Relaxed structures from a DFT study of the gas-phase ligand exchange Sb(N(CH3)2)3 + Si2H6 → SbH(N(CH3)2)2 + CH3N(CH3)SiH2SiH3

They can include metastable forms and fragments. Learned potentials proposed many of the starting structures.

The products' complex (6 C, 24 H, 3 N, 1 Sb and 2 Si atoms, singlet), relaxed in ωB97X-D3(BJ):
36
pbc="F F F"
Sb -0.251 0.791 -0.841
C -0.697 -2.081 -0.11
H -0.316 -2.986 0.397
H -1.057 -2.387 -1.111
H -1.555 -1.708 0.466
N 0.35 -1.068 -0.176
C 1.455 -1.546 -1.003
H 2.251 -0.786 -1.058
H 1.139 -1.791 -2.037
H 1.897 -2.459 -0.566
C -0.795 2.576 2.029
H -0.639 3.194 2.934
H -1.769 2.072 2.117
H -0.843 3.255 1.158
N 0.266 1.593 1.842
C 1.577 2.221 1.739
H 1.584 2.941 0.902
H 1.859 2.766 2.661
H 2.347 1.464 1.532
C -0.409 0.39 -3.816
H 0.498 0.999 -3.67
H -1.014 0.879 -4.606
H -0.089 -0.596 -4.214
N -1.15 0.28 -2.579
C -2.38 -0.468 -2.706
H -3.051 -0.004 -3.456
H -2.213 -1.518 -3.026
H -2.917 -0.493 -1.746
Si 0.117 0.137 2.798
H -1.74 0.709 -0.017
H -1.214 -0.447 2.489
H 0.084 0.496 4.253
Si 1.856 -1.35 2.386
H 2.61 -1.561 3.66
H 1.363 -2.685 1.968
H 2.844 -0.83 1.409
